Simulation summary

Compound & Symmetry & Case & Method & Remark & CQ(⁹¹Zr) [MHz] \\
\hline
Hf1 O4 Zr1 & Pc & W_Hf-v_Hf complex, polar orthorhombic phase, Hf and Zr in alternate (001) planes, charge -3, spin 1/2, about C1 symmetry, nucleus: Zr with 7 O at 2.03 to 2.26 Å, 3.42 Å from the atom with the most spin & r2SCAN on HSE06 geometries & not checked against measurements; the sign means little, as η is near 1 & -22.1 \\